Crystal; Space group; Theory; Result
Ag4Al3Ca2Mg; P-4m2, #115; DFT (r2SCAN); "Vzz(Ca) 0.84 ×10²¹ V/m²; ηQ(Ca) 0.16; magnitude of the Ca quadrupole coupling constant 0.833 MHz; position of the highest-frequency peak in the calcium NQR spectrum 0.178 MHz; Vzz(Mg) 0.47 ×10²¹ V/m²; ηQ(Mg) 0.00"
AlLa3Rh; C2/m, #12; DFT (r2SCAN); "Vzz(Rh) -15.1 ×10²¹ V/m²; ηQ(Rh) 0.07; Vzz(Al) -0.86 ×10²¹ V/m²; ηQ(Al) 0.71; magnitude of the Al quadrupole coupling constant 3.04 MHz; position of the highest-frequency peak in the aluminum NQR spectrum 0.844 MHz"
AsAuS4; P-1, #2; r2SCAN+rVV10; "Vzz(As) -3.85 ×10²¹ V/m²; ηQ(As) 0.45; magnitude of the As quadrupole coupling constant 29.0 MHz; position of the highest-frequency peak in the arsenic NQR spectrum 15.0 MHz"
Br4FeFr; P2_1/c, #14; r2SCAN+U+rVV10; "Vzz(Fr) 2.76 ×10²¹ V/m²; ηQ(Fr) 0.94; Vzz(Fe) -1.45 ×10²¹ V/m²; ηQ(Fe) 0.60"
GaNbPd; I4mm, #107; DFT (r2SCAN); "Vzz(Nb) 3.35 ×10²¹ V/m²; ηQ(Nb) 0.00; magnitude of the Nb quadrupole coupling constant 25.9 MHz; position of the highest-frequency peak in the niobium NQR spectrum 4.31 MHz; Vzz(Pd) -0.46 ×10²¹ V/m²; ηQ(Pd) 0.00"
I6InRb2Sb; R3, #146; r2SCAN+rVV10; "Vzz(In) 1.12 ×10²¹ V/m²; ηQ(In) 0.00; magnitude of the In quadrupole coupling constant 20.9 MHz; position of the highest-frequency peak in the indium NQR spectrum 3.48 MHz; Vzz(Sb) -0.172 ×10²¹ V/m²; ηQ(Sb) 0.00"
FeO10Se4; Pnc2, #30; r2SCAN+U; "Vzz(Fe) -3.19 ×10²¹ V/m²; ηQ(Fe) 0.49"
C2OZr4; C2/m, #12; DFT (r2SCAN); "Vzz(C) 0.14 ×10²¹ V/m²; ηQ(C) 0.56; Vzz(O) -2.07 ×10²¹ V/m²; ηQ(O) 0.77; magnitude of the O quadrupole coupling constant 1.28 MHz; position of the highest-frequency peak in the oxygen NQR spectrum 0.353 MHz"